{"compound": "Rb3PtO2", "space_group": "Pnnm", "method": "r2SCAN+rVV10", "Néel transition temperature [K]": 1.4, "magnetic ordering temperature in the mean-field approximation [K]": 3.8, "θCW [K]": -0.82, "magnon bandwidth [meV]": 2.1, "maximum magnon velocity [km s⁻¹]": 1.2}
{"compound": "PtCuSi", "space_group": "F-43m", "method": "r2SCAN meta-GGA", "real permittivity ε′ at 633 nm": -16, "imaginary part of the dielectric function at 633 nm": 3.7}
{"compound": "Pt2HfSi", "space_group": "Cmcm", "method": "r2SCAN meta-GGA", "mean atoms-in-molecules (AIM) basin volume for Pt [Å3]": 20.2, "mean atoms-in-molecules (AIM) basin volume for Hf [Å3]": 12.8, "mean atoms-in-molecules (AIM) basin volume for Si [Å3]": 10.4}
{"compound": "Na5NpSe6", "space_group": "C2/m", "method": "r2SCAN+rVV10", "modulus of the Np atomic spin moment with SO coupling [Bohr magnetons]": 1.88, "modulus of the Se atomic spin moment with SO coupling [Bohr magnetons]": 0.23}
{"compound": "MnInSn2Se5", "space_group": "Cmc21", "method": "HSE06 hybrid DFT", "theoretical spin-resolved band gap (one channel) [eV]": 1.66}
{"compound": "C20H28CuNa2O26", "space_group": "C2/m", "method": "r2SCAN+rVV10 shifted to the HSE06 gap", "E_onset (direct absorption, α = 1/μm) [eV]": 5.45, "theoretical onset–gap separation (E_onset − E_gap) [eV]": 1.87, "E_onset (direct absorption, α = 10/μm) [eV]": 5.53, "direct-transition absorption coefficient α(589 nm) [per μm]": 0.00, "maximum theoretical PV efficiency for a 0.5-micrometer-thick absorber (direct absorption only) [%]": 0.0}
{"compound": "Cu5Au4", "space_group": "I4/mmm", "method": "r2SCAN meta-GGA", "mean atoms-in-molecules (AIM) basin volume for Cu [Å3]": 11.3, "mean atoms-in-molecules (AIM) basin volume for Au [Å3]": 18.0}
{"compound": "MgGa2SiAs4", "space_group": "I-42m", "method": "HSE06 hybrid DFT", "theoretical smallest direct gap [eV]": 1.55, "theoretical electronic band gap Eg with SOC included [eV]": 1.48}
{"compound": "KCaBe2(BO3)2F", "space_group": "P-31c", "method": "HSE06 hybrid DFT", "theoretical smallest direct gap [eV]": 7.26, "theoretical electronic band gap Eg with SOC included [eV]": 7.13}
{"compound": "C16H18ClNO2S", "space_group": "P-1", "method": "r2SCAN+rVV10 shifted to the HSE06 gap", "static refractive index n(0)": 1.73, "high-frequency dielectric constant ε∞": 2.99, "index of refraction n for 589 nm light": 1.76, "double refraction at long wavelengths": 0.157, "optical birefringence at 589 nm": 0.172, "Abbe value": 31}
{"compound": "La5AgAl4", "space_group": "P4/mmm", "method": "r2SCAN meta-GGA", "elastic modulus c11 [GPa]": 69.8, "elastic modulus c12 [GPa]": 37.3, "elastic modulus c13 [GPa]": 43.7, "elastic modulus c33 [GPa]": 66.7, "elastic modulus c44 [GPa]": 38.7, "elastic modulus c66 [GPa]": 47.8}
{"compound": "Rb2PaI5F", "space_group": "I4mm", "method": "HSE06 hybrid DFT", "theoretical smallest direct gap [eV]": 3.10}